Computed values

Compound & Space group & Case & Functional & Remark & Result & experiment \\
\hline
Ca4NF5 & Immm & - & r2SCAN+rVV10 & - & crystallographic density D$_x$ 3.04 g/cm^3; decomposition energy (negative if stable) 45 meV atom⁻¹; E$_{coh}$ 5.26 eV atom⁻¹ & - \\
tetragonal double perovskite strontium zinc tungstate & - & (101) surface & r²SCAN & - & surface formation energy 1.1 J/m2 & - \\
Hf24C8P8H & Pmm2 & no spin & r²SCAN & - & crystallographic density D$_x$ 12.08 g/cm^3; E$_{coh}$ 7.05 eV atom⁻¹; electronic density of states at the Fermi level N(E$_F$) 0.331 per eV per atom & - \\
Sr$_7$Bi$_{16}$TiO$_{48}$ & C2/m & - & HSE & - & total magnetic moment per atom 0.0 μB per atom & - \\
La4Cu3O4S4 & I-42m & (001) surface & r²SCAN & - & surface formation energy 0.8 J/m2 & - \\
laitakarite (Bi$_4$Se$_3$) & - & - & r2SCAN+rVV10 & - & crystallographic density D$_x$ 8.30 g/cm^3; decomposition energy (negative if stable) 5 meV atom⁻¹; E$_{coh}$ 2.92 eV atom⁻¹; electronic density of states at the Fermi level N(E$_F$) 0.04 per eV per atom & - \\
La$_2$MgNi$_9$ & R3m & (0001) surface & r²SCAN & - & surface formation energy 1.5 J/m2 & - \\
beta-zinc diphosphide & - & Bi on the P site & the study of a defect (r2SCAN, against HSE06's band edges) & - & ΔH$_f$ of the defect at E$_F$ = E$_{VBM}$ + E$_g$/2 in its most favorable growth limit 1.06 eV & - \\
Nb$_3$Te$_4$ & P6$_3$/m & (10$\bar{1}$0) surface & BEEF-vdW, on RPBE's structures & - & H adsorption energy (BEEF-vdW) -0.86 eV; OH adsorption energy (BEEF-vdW) -2.21 eV; ΔΔE_ads(H − OH) from DFT with BEEF-vdW 1.36 eV & - \\
orthorhombic dicobalt silicide & - & double counting: fixed, kelvin: 600 & r2SCAN+DMFT at 600 K with a fixed double counting, paramagnetic & - & DMFT gap in the paramagnetic phase 0.0 eV; largest persistent on-site moment along one axis in the paramagnetic DMFT solution 0.24 μB & Co2Si (Pnma): band gap = 0 eV (metallic, no gap) \\
LiMn$_3$O(PO$_4$)$_3$ & P2$_1$/m & - & r2SCAN+U & - & crystallographic density D$_x$ 3.40 g/cm^3; decomposition energy (negative if stable) 32 meV atom⁻¹ & - \\
BiIn12Sb3O28 & C2/m & - & HSE & - & calculated energy gap 2.1 eV & - \\
Sc$_{16}$Cu$_{32}$Ga$_{15}$Sb & Im$\bar{3}$m & spin-unpolarized & r²SCAN & - & volume per atom 15 Å^3/atom & - \\
aluminum selenide (Al$_2$Se$_3$) & Cc & - & a fit to the RPA's screening (on r2SCAN's bands) & - & inverse range of the dielectric screening 1.18 Å⁻¹ & - \\
calcium orthostannate (Ca$_2$SnO$_4$) & Pbam & - & DD-r2SCANH with spin-orbit coupling & - & DD-r²SCANH E$_g$(min. direct) − E$_g$(fundamental) 0.11 eV & - \\
antifluorite potassium oxide & Fm$\bar{3}$m & - & HSE & - & calculated smallest direct band-gap energy E$_g$,dir 3.66 eV & - \\
PbLu2O2 & I4/mmm & (103) surface & r²SCAN & - & surface formation energy 0.9 J/m2 & - \\
LiGe$_3$AsTe$_5$ & R3m & (21$\bar{3}$10) surface, atoms: as cut & r2SCAN+rVV10 & - & ionization energy (IE) calculated with a semilocal XC functional 4.80 eV; semi-local DFT electron affinity (EA) 4.16 eV & - \\
CuPdS2 & Pmna & - & r2SCAN+rVV10 & - & enthalpy of formation -0.3 eV atom⁻¹ & - \\
Sc4AgCd3 & P4/mmm & neutral Sc vacancy & r²SCAN & - & M$_{tot}$(with vacancy) − M$_{tot}$(pristine) 0.00 μB & - \\
CaBi$_2$O$_4$ & C2/m & - & r2SCAN+rVV10 & - & enthalpy of formation -1.9 eV atom⁻¹ & - \\
CuGa$_3$As$_2$Te$_2$ & P$\bar{4}$m2 & (114) surface, against: water & r2SCAN+rVV10 & - & ionization energy (IE) calculated with a semilocal XC functional 4.66 eV; semi-local DFT electron affinity (EA) 4.11 eV & - \\
Y$_2$Ta$_3$Ge$_4$ & P2$_1$/c & - & r²SCAN & - & shear modulus of elasticity 93 GPa; E 231 GPa & - \\
ScInSe2 & R-3m & - & HSE & - & calculated smallest direct band-gap energy E$_g$,dir 1.61 eV; calculated SOC-corrected band gap 0.51 eV; crystallographic density D$_x$ 5.15 g/cm^3; decomposition energy (negative if stable) 42 meV atom⁻¹ & - \\
Ca$_8$Ta$_{11}$AsO$_{38}$ & P2 & (111) surface & r²SCAN & - & surface formation energy 1.0 J/m2 & - \\
Ga$_4$SnSb$_2$S & I$\bar{4}$2m & (102) surface & r2SCAN+rVV10 & - & ionization potential (IP) 4.9 eV & - \\
AgIn$_2$SbTe$_2$ & I$\bar{4}$m2 & - & the study of doping limits (r2SCAN, against HSE06's band edges) & - & n-type pinning energy below the CBM -0.41 eV; p-type doping limit relative to the valence band maximum 0.17 eV & - \\
tantalum tetratelluride (TaTe$_4$) & P4/ncc & - & r²SCAN & - & crystallographic density D$_x$ 7.56 g/cm^3; decomposition energy (negative if stable) -26 meV atom⁻¹; E$_{coh}$ 3.70 eV atom⁻¹; electronic density of states at the Fermi level N(E$_F$) 0.15 per eV per atom & - \\
Ti$_4$N$_3$ & C2/m & (31$\bar{1}$) surface & r²SCAN & - & work function Φ 3.1 eV & - \\
Ba$_3$SbI$_3$ & I4$_1$32 & - & HSE & - & calculated smallest direct band-gap energy E$_g$,dir 1.93 eV; calculated SOC-corrected band gap 1.81 eV & - \\
Cu$_2$GeSe$_2$S & Imm2 & - & r²SCAN & - & total magnetic moment per atom 0.0 μB per atom & - \\
Sr$_3$AlAs$_3$ & Cmce & (001) surface & r²SCAN & on (001), C next to Sr, H to As and Sr & r2SCAN CH$_4$* dissociation barrier 1.52 eV; r²SCAN barrier height E$_b$ for dissociative chemisorption of gaseous CH$_4$ 1.362 eV; dissociative chemisorption energy of CH$_4$ with fragments on neighbouring sites at the r²SCAN level 1.34 eV; DFT-r2SCAN transition-state energy for bond cleavage in CH$_4$ 1.36 eV & - \\